Computed values

Task: estimate the rev-vdW-DF2 result for Bi4Te4SO (P2/m, no. 10) (remark: doubtful: the cell and its end members may not have kept one structure).
Answer: energy of mixing from Bi2Te2S and Bi2Te2O in the R-3m structure 20.42 meV/atom